| crystal | system | functional | remark | result |
|---|---|---|---|---|
| the reaction SiH3Cl* → SiH3* + Cl* on Co/Si-terminated CoSi(100) precovered with 4.3 PF3 per nm² | 1.17 nm² cell | r2SCAN+rVV10//rev-vdW-DF2 | the same calculation in rev-vdW-DF2 missed its lab check on clean surfaces' barriers; it may split as it lands; the slab's lower magnetic state isn't used | Ea from the adsorbed reactant 0.71 eV |
| Hf(NH)F2* dissociation to Hf(NH)F* + F* on the HfN(100) surface exposing both Hf and N | - | rev-vdW-DF2 | this method missed its lab check | Ea from the adsorbed reactant 0.91 eV |
| reaction Ni(CH2CHCH2)2* → Ni(CH2CHCH2)* + CH2CHCH2* on Ni-terminated δ-Ni2Si(100) (axes b < a < c) precovered with 4.8 I per nm² | in-plane cell area 1.05 nm² | RPBE//rev-vdW-DF2 | close to its periodic image, so may depend on the cell's size; the layer rearranges into a higher form than its reference, and a lower one may exist; the reactant is unbound in this method, so this means little | Ea from the adsorbed reactant 0.78 eV |
| reaction MoCp(CO)2(NO)* → Mo(CO)2(NO)* + (Cp)* on Mo(321) precovered with 10.8 O per nm² | in-plane cell area 1.67 nm² | optB88-vdW//rev-vdW-DF2 | the same calculation in rev-vdW-DF2 missed its lab check on clean surfaces' barriers; the surface itself rearranges; the layer rearranges into a higher form than its reference, and a lower one may exist; only an estimate, as no saddle converged | Ea from the adsorbed reactant 2.55 eV; transition-state energy relative to the gas-phase reactant -0.45 eV |
| reaction PtCl2(CO)2* → PtCl2(CO)* + CO* on Si-terminated PtSi(011) (axes b < a < c) precovered with 2.5 H per nm² | in-plane cell area 1.58 nm² | RPBE//rev-vdW-DF2 | a pose with a barely broken bond is lower; an adsorbed state may be short-lived; it may split as it lands; a lower path, on which other bonds change too, may exist | Ea from the adsorbed reactant 0.28 eV |
| elementary step *CH2CHCC → *CHCHCC + *H on the Si/Ti-terminated (131) facet of TiSi2 (C54 structure, a < b < c) | - | r2SCAN+rVV10//rev-vdW-DF2 | the same calculation in rev-vdW-DF2 missed its lab check | Ea from the adsorbed reactant 0.65 eV |
| the reaction (Cp)* → cyclo[CCHCHCHCH]* + H* on Al-terminated NiAl(100) | - | optB88-vdW//rev-vdW-DF2 | the same calculation in rev-vdW-DF2 missed its lab check; a much lower path may exist | Ea from the adsorbed reactant 1.63 eV |
| elementary step SiHCl3* → SiHCl2* + Cl* on the Si termination of tetragonal WSi2(112) at 14.5 nm⁻² F precoverage | in-plane cell area 1.24 nm² | RPBE//rev-vdW-DF2 | the surface itself rearranges; the layer rearranges into a lower form than its reference; the layer has a lower arrangement that the search missed; counts from the reactant's rearranged layer; the top may be too high, as its layer is in a higher form than the reactant's; may include a further rebuilding of the surface; only an estimate, as no saddle converged; the reactant is unbound in this method, so this means little | Ea from the adsorbed reactant 2.63 eV |
| CCCHO* fragmentation step giving HCO* + C2* on an Ir(100) slab | - | r2SCAN+rVV10//rev-vdW-DF2 | the same calculation in rev-vdW-DF2 missed its lab check | Ea from the adsorbed reactant 0.95 eV |
| the reaction Ru(dmbd)(CO)3* → Ru(CH3C(CH)C(CH2)CH3)(CO)3* + H* on Ru(0001) precovered with 10.1 H per nm² | 1.59 nm² cell, dmbd: 2,3-dimethylbutadiene | optB88-vdW//rev-vdW-DF2 | the same calculation in rev-vdW-DF2 missed its lab check on clean surfaces' barriers; a ligand is bound by another atom than usual; the search may have missed a lower arrangement of the layer | Ea from the adsorbed reactant 0.75 eV |
| the reaction Al(CH3)2Cl* → Al(CH3)2* + Cl* on Al/Rh-terminated RhAl(110) precovered with 11.9 F per nm² | 1.01 nm² cell | optB88-vdW//rev-vdW-DF2 | the same calculation in rev-vdW-DF2 missed its lab check on clean surfaces' barriers; the surface itself rearranges; the layer rearranges into a higher form than its reference, and a lower one may exist; an adsorbed state may be short-lived; it may split as it lands; the layer has a lower arrangement that the search missed; may include a further rebuilding of the surface | Ea from the adsorbed reactant 0.01 eV |
| reaction Al(CH3CH(CH2)CH3)(acac)* → Al(CH3CH(CH2)CH3)* + acac* on Al-terminated Ni2Al3(10-11) | acac: acetylacetonate | optB88-vdW//rev-vdW-DF2 | the same calculation in rev-vdW-DF2 missed its lab check | Ea from the adsorbed reactant 1.44 eV |
| *SiHF3 → *SiF3 + *H over Pt(111) | - | r2SCAN+rVV10//rev-vdW-DF2 | the same calculation in rev-vdW-DF2 missed its lab check; the path may rise further; it probably has a faster way to split; only an estimate, as no saddle converged | Ea from the adsorbed reactant 0.28 eV; transition-state energy relative to the gas-phase reactant -0.06 eV |
| dissociation of RhH(CO)4* into RhH(CO)3* and CO* on the Rh(111) surface precovered with CO at 7.9 nm⁻² | in-plane cell area 1.01 nm² | RPBE//rev-vdW-DF2 | a bond is so stretched that an adsorbate may be little more than its pieces; a ligand is bound by another atom than usual; a pose with a barely broken bond is lower; an adsorbed state may be short-lived; the saddle has no imaginary mode on a rigid slab; the top lies below the separated reactants or products | Ea from the adsorbed reactant -0.07 eV |
| reaction Co(acac)2* → Co(acac)* + acac* on Si-terminated CoSi2(111) precovered with 2.7 acac per nm² | 1.49 nm² cell, acac: acetylacetonate | r2SCAN+rVV10//rev-vdW-DF2 | the same calculation in rev-vdW-DF2 missed its lab check on clean surfaces' barriers; an adsorbed state may be short-lived; the barrier may be far too high, as the path may not begin at the reactant's lowest pose; the layer rearranges into a higher form than its reference, and a lower one may exist; the search may have missed a lower arrangement of the layer; may be bound too weakly, as this method favours another spin | Ea from the adsorbed reactant 1.40 eV |
| bond-breaking step CH2OH* → CH2* + OH* on the Mo/Si-terminated (110) slab of tetragonal MoSi2 | - | rev-vdW-DF2 | this method missed its lab check | Ea from the adsorbed reactant 0.42 eV |
| reaction Cu(P(CH3)3)(Cp)* → Cu(Cp)* + P(CH3)3* on Al-terminated θ-CuAl2(001) precovered with 6.6 CH3 per nm² | in-plane cell area 1.83 nm² | r2SCAN+rVV10//rev-vdW-DF2 | the same calculation in rev-vdW-DF2 missed its lab check on clean surfaces' barriers; the surface itself rearranges; the layer rearranges into a higher form than its reference, and a lower one may exist | Ea from the adsorbed reactant 0.79 eV; transition-state energy relative to the gas-phase reactant 0.32 eV |
| the reaction AlH3(N(CH3)3)* → AlH3* + N(CH3)3* on Al-terminated RuAl(100) precovered with 1.9 chd per nm² | 1.61 nm² cell, chd: 1,3-cyclohexadiene | optB88-vdW//rev-vdW-DF2 | the same calculation in rev-vdW-DF2 missed its lab check on clean surfaces' barriers; only an estimate, as no saddle converged | Ea from the adsorbed reactant 1.01 eV; transition-state energy relative to the gas-phase reactant -1.31 eV |
| SiH3Cl(ads) → SiH3(ads) + Cl(ads) on HfSi(210) (Si termination, b < c < a setting) | - | optB88-vdW//rev-vdW-DF2 | the same calculation in rev-vdW-DF2 missed its lab check; it probably has a faster way to split | Ea from the adsorbed reactant 0.02 eV; transition-state energy relative to the gas-phase reactant -1.47 eV |
| CH3CHCH3* → CH3CCH3* + H* on the Ni/Si-terminated NiSi(010) surface (lattice parameters b < a < c) | - | RPBE//rev-vdW-DF2 | - | Ea from the adsorbed reactant 1.27 eV |
| SiF4* → SiF3* + F* on a RuSi(110) slab (CsCl type, Ru/Si-terminated) with a preadsorbed Cl coverage of 3.1 nm⁻² | in-plane cell area 0.97 nm² | optB88-vdW//rev-vdW-DF2 | the same calculation in rev-vdW-DF2 missed its lab check on clean surfaces' barriers; DFT didn't follow the whole path | Ea from the adsorbed reactant 0.87 eV; reverse barrier referenced to the products adsorbed separately 1.33 eV; transition-state energy relative to the gas-phase reactant 0.52 eV |
| reaction cyclo[CH2CH2CHCHCH2CHCHCH]* → cyclo[CH2CH2CHCHCHCHCHCH]* + H* on Al/Cu-terminated η2-CuAl(001) (axes b < c < a) | - | r2SCAN+rVV10//rev-vdW-DF2 | the same calculation in rev-vdW-DF2 missed its lab check | Ea from the adsorbed reactant 0.84 eV |